At the r2SCAN+rVV10 level, C4H8CaO10P2 (space group P2/c) (remark: has imaginary modes) shows a maximum imaginary frequency in the phonon spectrum (given as negative) of -31 cm^-1 and a highest phonon frequency ω_max of 3134 cm^-1.
At the DFT (r2SCAN) level, monoclinic AgRhF5 (space group C2/c, No. 15) (remark: has imaginary modes) shows a maximum imaginary frequency in the phonon spectrum (given as negative) of -18 cm^-1.
At the DFT (r2SCAN) level, tetragonal SrCaCu2O4 (space group I4/mmm, No. 139) (remark: has imaginary modes) shows a maximum imaginary frequency in the phonon spectrum (given as negative) of -91 cm^-1.
According to DFT (r2SCAN), tetragonal Li2U3V2O15 (space group I4_1/amd, No. 141) (remark: has imaginary modes) has a maximum imaginary frequency in the phonon spectrum (given as negative) of -101 cm^-1, a highest phonon frequency ω_max of 974 cm^-1 and an ω_LO,max at Γ of 960 cm^-1.
According to DFT (r2SCAN), L10 CuAu (space group P4/mmm) (remark: has imaginary modes) has a maximum imaginary frequency in the phonon spectrum (given as negative) of -18 cm^-1 and a highest phonon frequency ω_max of 202 cm^-1.
According to r2SCAN+U, weberite-type Ag2NiAlF7 (remark: has imaginary modes) has a maximum imaginary frequency in the phonon spectrum (given as negative) of -22 cm^-1, a highest phonon frequency ω_max of 681 cm^-1 and an ω_LO,max at Γ of 674 cm^-1.
At the DFT (r2SCAN) level, Ca3SiO4Br2 (space group P-1) (remark: has imaginary modes) shows a maximum imaginary frequency in the phonon spectrum (given as negative) of -20 cm^-1, a highest phonon frequency ω_max of 977 cm^-1 and an ω_LO,max at Γ of 977 cm^-1.
At the r2SCAN+rVV10 level, monoclinic KBr2F8 (space group C2/m, No. 12) (remark: has imaginary modes) shows a maximum imaginary frequency in the phonon spectrum (given as negative) of -46 cm^-1.
At the r2SCAN+U level, orthorhombic Mn2FeO5 (space group Cmcm, No. 63) (remark: has imaginary modes) shows a maximum imaginary frequency in the phonon spectrum (given as negative) of -223 cm^-1.
At the r2SCAN+rVV10 level, monoclinic TeSe4 (space group Cc, No. 9) (remark: has imaginary modes) shows a maximum imaginary frequency in the phonon spectrum (given as negative) of -18 cm^-1, a highest phonon frequency ω_max of 281 cm^-1 and an ω_LO,max at Γ of 281 cm^-1.
According to DFT (r2SCAN), orthorhombic Bi2MgO5 (space group Cmcm, No. 63) (remark: has imaginary modes) has a maximum imaginary frequency in the phonon spectrum (given as negative) of -510 cm^-1.
At the r2SCAN+rVV10 level, orthorhombic GaAlP2S8 (space group P222, No. 16) (remark: has imaginary modes) shows a maximum imaginary frequency in the phonon spectrum (given as negative) of -15 cm^-1, a highest phonon frequency ω_max of 597 cm^-1 and an ω_LO,max at Γ of 597 cm^-1.